First-principles data

At the r²SCAN level, H trapped at a vacancy of N in divanadium nitride in P-31m, no. 162 (energetically preferred N site, 6 V in the coordination shell of H) (remark: not checked against measurements) shows a binding energy of interstitial hydrogen to the vacancy excluding ZPE (positive for attraction) of 0.62 eV and a vacancy trapping energy of interstitial hydrogen with zero-point correction (positive when trapping is favorable) of 0.61 eV. At the RPBE on rescaled r²SCAN geometries level, H trapped at a vacancy of Ti in AlN2Ti in I4_1/amd, no. 141 (H coordinated to 1 N, one Al atom shifted from its own site onto the Ti sublattice) (remark: not checked against measurements; the lone vacancy reconstructs, with one Al atom moved from its own site to a site of Ti) shows a binding energy of interstitial hydrogen to the vacancy excluding ZPE (positive for attraction) of 2.01 eV and a zero-point-corrected vacancy binding energy E_bind of interstitial H (ZPE from r2SCAN, positive when binding is favorable) of 1.99 eV. According to r²SCAN, H trapped at a vacancy of Si in Ni3Si in Pm-3m (H next to 3 Ni) (remark: not checked against measurements) has a binding energy of interstitial hydrogen to the vacancy excluding ZPE (positive for attraction) of 0.35 eV and a vacancy trapping energy of interstitial hydrogen with zero-point correction (positive when trapping is favorable) of 0.34 eV. According to RPBE on rescaled r²SCAN geometries, H trapped at a vacancy in Al in Fm-3m (H next to 3 Al) has a binding energy of interstitial hydrogen to the vacancy excluding ZPE (positive for attraction) of 0.40 eV and a zero-point-corrected vacancy binding energy E_bind of interstitial H (ZPE from r2SCAN, positive when binding is favorable) of 0.41 eV.